Computed values

Al3Sc6In2GaN12 (#2) / LDA (remark: doubtful: it includes the strain energy of another functional's geometry) / formation energy -1.5 eV per atom
ordered Mg0.4Cd0.2Zn0.4S (#119) / r2SCAN / formation energy -1.2 eV per atom